With PET-MAD-S 1.6 (machine-learned potential), we obtain for calcium hydride (Fm-3m) (ε_biax = +1% in the (001) plane, all other strains zero) an energy relative to the unstrained cell of 0.789 meV/atom and a mean in-plane stress, positive in tension of 0.985 GPa.

With mBEEF, we obtain for tetragonal barium tungstate (-1.2% strain applied along the [001] axis) an energy relative to the unstrained cell of 0.557 meV/atom and a uniaxial stress, positive in tension of -0.679 GPa.

Calculations on CaCsSbCl6 (P312) (biaxially strained by +0.5% in the (0001) plane) with LDA (remark: doubtful: it relaxed to a cell whose proportions differ from the given one's by over 8%) yield an energy relative to the unstrained cell of 0.204 meV/atom and a mean in-plane stress, positive in tension of 0.201 GPa.

With PET-OMat-S (machine-learned potential), we obtain for W2MoCo3 (Pmm2) (-1.2% biaxial strain in the (010) plane) an energy relative to the unstrained cell of 2.703 meV/atom and a mean in-plane stress, positive in tension of -2.761 GPa.

Calculations on AuPd (R-3m) (ε_biax = +3% in the (11-20) plane, all other strains zero) with EAM (force field) yield an energy relative to the unstrained cell of 30.79 meV/atom and a mean in-plane stress, positive in tension of 9.560 GPa.

Calculations on Cu3N (Pm-3m) (+3.6% shear strain between [001] and [110]) with PBEsol+U yield an energy relative to the unstrained cell of 0.949 meV/atom and a shear stress of 0.612 GPa.

Calculations on BiAuTe (C2/c) (ε_biax = +2.4% in the (001) plane, all other strains zero) with r2SCAN yield an energy relative to the unstrained cell of 7.309 meV/atom and a mean in-plane stress, positive in tension of 1.503 GPa.

Calculations on cassiterite (tin dioxide) (ε_biax = -2.25% in the (100) plane, all other strains zero) with MACE-MPA-0 (machine-learned potential) yield an energy relative to the unstrained cell of 17.34 meV/atom and a mean in-plane stress, positive in tension of -10.26 GPa.

Calculations on Ba2La2Cu2Se3S3 (Pm) (+4.5% biaxial strain in the (001) plane, other dimensions held) with r2SCAN yield an energy relative to the unstrained cell of 35.94 meV/atom and a mean in-plane stress, positive in tension of 4.117 GPa.

With r2SCAN, we obtain for Ca2Cs4Cl4IBr3 (Amm2) (+1% strain applied along the [010] axis) an energy relative to the unstrained cell of 0.286 meV/atom and a uniaxial stress, positive in tension of 0.295 GPa.

With SevenNet-0 (machine-learned potential), we obtain for Ru3AlCo3 (R3m) (-1.2% uniaxial strain along [0001]) (remark: not the ground state) an energy relative to the unstrained cell of 1.354 meV/atom and a uniaxial stress, positive in tension of -2.799 GPa.

With PBEsol, we obtain for AlGa4BAs6 (P3m1) (biaxially strained by +1% in the (11-20) plane) an energy relative to the unstrained cell of 2.015 meV/atom and a mean in-plane stress, positive in tension of 1.545 GPa.

Calculations on Al8C2S7O (Cm) (+0.75% biaxial strain in the (010) plane) with MACE-MPA-0 (machine-learned potential) yield an energy relative to the unstrained cell of 0.719 meV/atom and a mean in-plane stress, positive in tension of 0.799 GPa.

Calculations on CdMg7Si4 (P-43m) (sheared by +0.75% between the [110] and [001] axes) with r2SCAN yield an energy relative to the unstrained cell of 0.155 meV/atom and a shear stress of 0.332 GPa.

Calculations on Ni4LaMg (F-43m) (biaxially strained by +1.5% in the (001) plane) with PET-OMAD-S (machine-learned potential) yield an energy relative to the unstrained cell of 2.998 meV/atom and a mean in-plane stress, positive in tension of 2.149 GPa.

Calculations on CoPt7 (I4/mmm) (+1.6% biaxial strain in the (001) plane) with SevenNet-0 (machine-learned potential) yield an energy relative to the unstrained cell of 2.979 meV/atom and a mean in-plane stress, positive in tension of 1.802 GPa.

With r2SCAN+D3(BJ), we obtain for epsilon-InSe (P-6m2) (+3.6% uniaxial strain along [11-20], other dimensions held) an energy relative to the unstrained cell of 7.731 meV/atom and a uniaxial stress, positive in tension of 2.288 GPa.

Calculations on Hg3S2Se (P63mc) (+3% biaxial strain in the (0001) plane, other dimensions held) with PET-OMat-S+D3(BJ) (machine-learned potential) yield an energy relative to the unstrained cell of 16.44 meV/atom and a mean in-plane stress, positive in tension of 3.023 GPa.

With rigid-ion Morse (force field), we obtain for monoclinic CaGe2O5 (sheared by +1.8% between the [100] and [010] axes) an energy relative to the unstrained cell of 0.698 meV/atom and a shear stress of 1.045 GPa.

Calculations on MoNb4Si3C8 (P3m1) (biaxially strained by -0.8% in the (0001) plane) with PET-OMAD-S (machine-learned potential) yield an energy relative to the unstrained cell of 1.567 meV/atom and a mean in-plane stress, positive in tension of -2.541 GPa.

With GFN1-xTB (tight binding), we obtain for In4Al2P5As (P3m1) (-1.6% biaxial strain in the (0001) plane) an energy relative to the unstrained cell of 4.853 meV/atom and a mean in-plane stress, positive in tension of -1.973 GPa.

Calculations on Föppl-structure lithium peroxide (uniaxially strained by +1.5% along [1-100], zero transverse strain) with MACE-MPA-0 (machine-learned potential) yield an energy relative to the unstrained cell of 0.952 meV/atom and a uniaxial stress, positive in tension of 2.321 GPa.

Calculations on HgAsP (C2) (uniaxially strained by -3.6% along [010], zero transverse strain) with PBEsol (remark: doubtful) yield an energy relative to the unstrained cell of 10.99 meV/atom.

Calculations on AlGa3N3P (R3m) (biaxially strained by -1.5% in the (0001) plane) with SevenNet-l3i5+D3(BJ) (machine-learned potential) yield an energy relative to the unstrained cell of 4.791 meV/atom and a mean in-plane stress, positive in tension of -4.069 GPa.